1. Pb₆Se₂STe₃ in Cm: DFT (LDA) (remark: doubtful: it includes the strain energy of another functional's geometry) energy of mixing from Pb2SeTe and Pb2STe in the Cm structure -1.705 meV/atom